compound  symmetry  theory  remark  result
ZrTiPSe2  P2/m  r²SCAN  doubtful: it includes the strain energy of another functional's geometry  mixing enthalpy with respect to R-3m Ti2PSe2 and R-3m Zr2PSe2 26.45 meV atom⁻¹
LaAuOS  Cmme  MACE-MPA-0 (machine-learned potential)  -  lowest optical phonon frequency at Γ (imaginary shown as negative) 41.15 cm⁻¹